amorphous InGaZnO4 (cooled at 270 K/ps), O atom (neighbours Zn at 1.88 Å (which has 4 O), In at 2.15 Å (5 O), In at 2.21 Å (6 O), In at 2.49 Å (6 O)), defect-free, quenched sample 4, 1 eV broadening, energy scale calibrated to ZnO's measured peak; r2SCAN with half a core hole (remark: not checked against measurements; a learned potential made the glass); O K-edge absorption cross section at the 1st of 4 peaks: 0.98 Mb; maximum cross-section σ_max of O K-edge absorption peak 2 of 4: 1.06 Mb; O K-edge XANES intensity at the top of peak 3 of 4 (as a cross section): 0.87 Mb; O K-edge NEXAFS peak height (absolute cross section, 4th of 4 peaks): 0.47 Mb